{"compound": "BeCdSn2P4", "space_group": "I-4", "system": "electrons", "method": "r2SCAN + SOC", "maximum S²σ/τ at 300 K for abs(S) ≥ 100 μV/K [×10¹⁰ W/(m K² s)]": 6.0, "maximum S²σ/τ at 600 K for abs(S) ≥ 100 μV/K [×10¹⁰ W/(m K² s)]": 38}